Computed values

PBEsol run on WAl [I4₁/amd] finished: volume = 14.9 Å³/atom
optB88-vdW run on WHf₃S₈ [P6̄m2] finished: density of states within about 0.4 eV of the Fermi level = 0.233 states/eV per atom
TM run on MgPb₄TeS₃Se [Cm] (remark: doubtful: it includes the strain energy of another functional's geometry) finished: energy of mixing from MgPb4S4Se and MgPb4Te4Se in the C2/m structure = 23.05 meV/atom
revTPSS run on VPd₂Pt [P4/mmm] finished: net moment = 0.30 μB/atom
SevenNet-l3i5 (machine-learned potential) run on calcium metatantalate (CaTa₂O₆) [P4/mmm] (remark: without LO-TO splitting) finished: top optical phonon = 879 cm-1
LDA run on calcium indium oxide (CaIn₂O₄) [Fd3̄m] (remark: without LO-TO splitting) finished: top optical phonon = 597 cm-1
PBEsol run on Ca₂Zn₃S₅ [R3m] (remark: without LO-TO splitting) finished: top optical phonon = 370 cm-1
r²SCAN run on MoV₃C₄ [Pmm2] finished: energy of formation = 0.06 eV/atom
Stillinger-Weber (force field) run on Cd5SSe3Te [R3m], +2.4% uniaxial strain along [11-20] (remark: without LO-TO splitting) finished: top optical phonon = 349 cm-1
HSE06 run on KSe₈ [I4̄m2] finished: lowest optical phonon at the zone centre (negative if imaginary) = -36.38 cm⁻¹
SOGGA run on Ti4Zr4Bi3Sb [Amm2] finished: energy of formation = -0.32 eV/atom
DD-PBE0+SOC run on BeCdSi₂P₄ [I4̄] finished: computed smallest direct gap = 1.954 eV
r²SCAN+rVV10 run on CrFe4Ni [F-43m] finished: volume = 12.7 Å³/atom
PBEsol run on WTi2VC4 [R3m] (remark: without LO-TO splitting) finished: top optical phonon = 730 cm-1
r²SCAN run on Rh₃Cu₆InSn₂ [C2/m] finished: energy of formation = -0.17 eV/atom
PBEsol run on YCoAl₅ [P4/mmm], +1% uniaxial strain parallel to [100] finished: volume = 17.0 Å³/atom